Calculated properties

Task: estimate the HSE06, on the structure from r²SCAN result for CsTaB2O6 (Pmn2_1).
Answer: high-frequency dielectric constant (HSE06) 3.07

Q: What does HSE06, on the structure from r²SCAN+rVV10 give for KBF4 (I-42m)?
A: The high-frequency dielectric constant (HSE06) is 1.71.

Q: What does HSE06, on the structure from r²SCAN+rVV10 give for KLaS2 (R-3m)?
A: The high-frequency dielectric constant (HSE06) is 4.26.

Q: What does HSE06, on the structure from r²SCAN+rVV10 give for α-NaFeO2-type SrHfN2?
A: The high-frequency dielectric constant (HSE06) is 7.47.

Task: estimate the HSE06, on the structure from r²SCAN+rVV10 result for KSbTe2 (R-3m).
Answer: high-frequency dielectric constant (HSE06) 11.71

Task: estimate the HSE06, on the structure from r²SCAN result for K2Ti6O13 (C2/m).
Answer: high-frequency dielectric constant (HSE06) 3.68

Task: estimate the HSE06, on the structure from r²SCAN+rVV10 result for rutile MgF2 (P42/mnm).
Answer: high-frequency dielectric constant (HSE06) 1.92
In experiments on it, the electronic permittivity is 1.91 (rutile).

Task: estimate the HSE06, on the structure from r²SCAN result for LiSb(CO3)2 (R-3).
Answer: high-frequency dielectric constant (HSE06) 3.74

Task: estimate the HSE06, on the structure from r²SCAN result for Aurivillius-phase SrBi2Ta2O9 (Cmc21).
Answer: high-frequency dielectric constant (HSE06) 4.87
Experimentally, it has an electronic permittivity of 5.3.

Q: What does HSE06, on the structure from r²SCAN give for NaSb(CO3)2 (R-3)?
A: The high-frequency dielectric constant (HSE06) is 3.42.

Q: What does HSE06, on the structure from r²SCAN+rVV10 give for AlF3 (P6/mmm)?
A: The high-frequency dielectric constant (HSE06) is 1.76.

Task: estimate the HSE06, on the structure from PBEsol result for PON (Pnma).
Answer: high-frequency dielectric constant (HSE06) 2.64

Q: What does HSE06, on the structure from r²SCAN give for NaAuF4 (I4/mcm)?
A: The high-frequency dielectric constant (HSE06) is 2.38.

Task: estimate the HSE06, on the structure from r²SCAN result for ZnC4O4 (C2/m).
Answer: high-frequency dielectric constant (HSE06) 3.48

Q: What does HSE06, on the structure from r²SCAN give for Rb6W2MoO12 (C2/m)?
A: The high-frequency dielectric constant (HSE06) is 2.51.

Task: estimate the HSE06, on the structure from r²SCAN result for LiMgF3 (Pna2_1).
Answer: high-frequency dielectric constant (HSE06) 1.94